First-principles data

Calculations on the (11-20) surface plane of Co-Ag-Cu compound Co2AgCu (R3m, No. 160) (3.9 Å film) with r2SCAN+rVV10 yield a density of states within about 0.2 eV of the Fermi energy of 0.471 states/eV per atom, a spin polarization near the Fermi level of -44.91 % and a largest on-site spin moment of 2.068 μ_B.
Calculations on the (110) surface of LaSc2In3 (P4/mmm) (10.2 Å film) with HSE06 yield a density of states within about 0.2 eV of the Fermi energy of 0.482 states/eV per atom.
Calculations on the (110) surface plane of Cr-Mn-Co compound CrMn2Co (P4/mmm, No. 123) (4.0 Å film) with r2SCAN (remark: doubtful) yield a density of states within about 0.2 eV of the Fermi energy of 0.753 states/eV per atom, a spin polarization near the Fermi level of -41.56 % and a largest on-site spin moment of 3.309 μ_B.
Calculations on HfV2B6 (hafnium vanadium boride) (P6/mmm, No. 191) with LDA yield a density of states within about 0.2 eV of the Fermi energy of 0.398 states/eV per atom.
Calculations on Ga2PSb (C2/m, No. 12) with HSE06 yield a density of states within about 0.2 eV of the Fermi energy of 0.366 states/eV per atom and a Fermi velocity averaged over the Fermi surface of 9.984 10⁵ m/s.
Calculations on the CaRhGeSi2(100) surface (I4mm, No. 107) (6.2 Å film) with WC (remark: doubtful) yield a density of states within about 0.2 eV of the Fermi energy of 0.429 states/eV per atom.
Calculations on a thin (110)-oriented layer of Ir-Rh compound IrRh4 (about 8 Å thick ({210} on the underlying cubic axes), with Pt for the outermost Rh) with HSE06 yield a density of states within about 0.2 eV of the Fermi energy of 0.945 states/eV per atom.
Calculations on the Zr-Ir-Zn compound Zr2IrZn (P21/m, No. 11) with optB88-vdW yield a density of states within about 0.2 eV of the Fermi energy of 0.511 states/eV per atom.
With HSE06, we obtain for a thin (110)-oriented layer of Co-Pt compound CoPt5 (about 8 Å thick ({100} on the underlying cubic axes), with Ni for the outermost Co) a density of states within about 0.2 eV of the Fermi energy of 0.477 states/eV per atom, a spin polarization near the Fermi level of -6.82 % and a largest on-site spin moment of 2.390 μ_B.
With r2SCAN+rVV10, we obtain for a 2D slab of RhNi3Se8 (rhodium nickel selenide) (P-3m1, No. 164) (2 layers) a density of states within about 0.2 eV of the Fermi energy of 0.300 states/eV per atom.
Calculations on the (100) surface plane of Hf-Cu-Ga compound Hf2CuGa2 (P4/mbm, No. 127) (9.5 Å film) with PBEsol (remark: doubtful) yield a density of states within about 0.2 eV of the Fermi energy of 0.649 states/eV per atom.
With PBEsol, we obtain for the (11-20) surface plane of VO (vanadium oxide) (R-3m, No. 166) (9.2 Å film) (remark: doubtful) a density of states within about 0.2 eV of the Fermi energy of 0.650 states/eV per atom, a spin polarization near the Fermi level of 21.94 % and a largest on-site spin moment of 1.060 μ_B.
Calculations on the (001) surface plane of Cu2Ge (copper germanide) (P4/nmm, No. 129) (11.9 Å film) with PBEsol (remark: doubtful) yield a density of states within about 0.2 eV of the Fermi energy of 0.394 states/eV per atom.
With HISS, we obtain for the (110) surface of Sc2PdAu (P4/mmm) (7.0 Å film) a density of states within about 0.2 eV of the Fermi energy of 0.493 states/eV per atom.
Calculations on the (110) surface of BaCa2Mg (P4mm) (5.8 Å film) with r2SCAN+SOC (remark: doubtful) yield a density of states within about 0.2 eV of the Fermi energy of 1.121 states/eV per atom.
Calculations on the (001) surface of Ca4PdIn (C2/c) (5.6 Å film) with PBEsol yield a density of states within about 0.2 eV of the Fermi energy of 0.753 states/eV per atom.
Calculations on the (11-20) surface plane of Mg-La-Au-Zn compound MgLaAu2Zn2 (P-3m1, No. 164) (8.9 Å film) with vdW-DF3-opt1 yield a density of states within about 0.2 eV of the Fermi energy of 0.584 states/eV per atom.
With r2SCAN, we obtain for the (100) surface of BaAu2InBi (I-4m2) (7.0 Å film) a density of states within about 0.2 eV of the Fermi energy of 0.515 states/eV per atom.
With r2SCAN, we obtain for the (110) surface plane of Rh-Pd-Zn-Ga compound RhPdZnGa (P4mm, No. 99) (8.6 Å film) a density of states within about 0.2 eV of the Fermi energy of 0.335 states/eV per atom.
Calculations on the Co-Sn compound CoSn4 (P4/nbm, No. 125) with LDA yield a density of states within about 0.2 eV of the Fermi energy of 0.442 states/eV per atom.
Calculations on a 2D slab of TiSnSe4 (titanium tin selenide) (C2/m, No. 12) (4 layers) with HSE12 yield a density of states within about 0.2 eV of the Fermi energy of 0.178 states/eV per atom.
Calculations on the (11-20) surface plane of Ru-Co compound Ru7Co (P-6m2, No. 187) (6.7 Å film) with PBEsol yield a density of states within about 0.2 eV of the Fermi energy of 1.416 states/eV per atom, a spin polarization near the Fermi level of -6.79 % and a largest on-site spin moment of 1.641 μ_B.
With r2SCAN, we obtain for the (10-10) surface plane of Sc3IrO (scandium iridium oxide) (R-3c, No. 167) (7.0 Å film) a density of states within about 0.2 eV of the Fermi energy of 0.684 states/eV per atom.
Calculations on the hR24-WB3(10-10) surface (6.0 Å film) with r2SCAN+SOC yield a density of states within about 0.2 eV of the Fermi energy of 0.341 states/eV per atom.
Calculations on the (101) surface plane of Ta2WSi2 (tantalum tungsten silicide) (P4/mbm, No. 127) (12.4 Å film) with optB88-vdW yield a density of states within about 0.2 eV of the Fermi energy of 0.578 states/eV per atom.
With r2SCAN+SOC, we obtain for the NbSiSb(101) surface (P4/nmm, No. 129) (6.6 Å film) a density of states within about 0.2 eV of the Fermi energy of 0.774 states/eV per atom.
With HSE06, we obtain for the (101) surface plane of Mg2Sc2Ir4B (magnesium scandium iridium boride) (I4/mmm, No. 139) (9.4 Å film) a density of states within about 0.2 eV of the Fermi energy of 0.286 states/eV per atom.
Calculations on MnNi4Ge (C2/m) with HSE06 yield a density of states within about 0.2 eV of the Fermi energy of 0.266 states/eV per atom, a spin polarization near the Fermi level of 0.96 % and a largest on-site spin moment of 3.912 μ_B.
Calculations on the Ba-Cu-Sn compound BaCuSn (P4/nmm, No. 129) with BEEF-vdW yield a density of states within about 0.2 eV of the Fermi energy of 0.643 states/eV per atom.
Calculations on GaGeSb (R-3m, No. 166) with HSE06 yield a density of states within about 0.2 eV of the Fermi energy of 0.036 states/eV per atom.
With rMS-RPBEl, we obtain for the Sn2SbSe4(100) surface (Fdd2, No. 43) (6.9 Å film) a density of states within about 0.2 eV of the Fermi energy of 0.373 states/eV per atom.
With r2SCAN+rVV10, we obtain for the (10-10) surface plane of Co-Ni-Cu compound Co3Ni3Cu (P63/m, No. 176) (11.3 Å film) a density of states within about 0.2 eV of the Fermi energy of 0.847 states/eV per atom, a spin polarization near the Fermi level of -70.62 % and a largest on-site spin moment of 2.153 μ_B.